Computed values

ionizing electron–Si(CF3)Cl2 collision producing SiCl2 + CF3⁺ + 2e in the gas phase by ωB97M-V//ωB97X-D3(BJ) (remark: not checked against measurements) => thermochemical threshold at 0 K 10.53 eV
gas-phase dissociative electron attachment e⁻ + Si(nPr)(OMe) → Si(nPr)⁻ + OCH3 by CCSD(T)//ωB97X-D3(BJ) (remark: not checked against measurements) => thermochemical threshold at 0 K 3.83 eV
gas-phase dissociative electron attachment e⁻ + Mo(NtBu)Br → MoBr + NtBu⁻ by ωB97M-V//ωB97X-D3(BJ) (remark: not checked against measurements) => thermochemical threshold at 0 K 4.16 eV
electron-induced dipolar dissociation of gaseous MoF5Cl into F⁻ and MoF4Cl⁺ by B2GP-PLYP-D3(BJ)//ωB97X-D3(BJ) (remark: not checked against measurements) => thermochemical threshold at 0 K 9.76 eV
ionizing electron–W(CO)2(NH3) collision producing W(CO)(NH3) + CO⁺ + 2e in the gas phase by B2GP-PLYP-D3(BJ)//ωB97X-D3(BJ) (remark: not checked against measurements) => thermochemical threshold at 0 K 16.58 eV
electron-induced dipolar dissociation of gaseous AsH2(NH2) into H⁻ and AsH(NH2)⁺ by r2SCAN-D4//ωB97X-D3(BJ) (remark: not checked against measurements) => thermochemical threshold at 0 K 9.62 eV
the gas-phase dissociative ionization e⁻ + iPrOH → CH3CHOH + CH3⁺ + 2 e⁻, parent molecule: isopropanol by CCSD(T)//ωB97X-D3(BJ) => thermochemical threshold at 0 K 13.48 eV
the gas-phase ion-pair formation e⁻ + Hf(OMe)4(AsH3) → Hf(OMe)3(AsH3)⁺ + OCH3⁻ + e⁻ by ωB97M-V//ωB97X-D3(BJ) (remark: not checked against measurements) => thermochemical threshold at 0 K 8.12 eV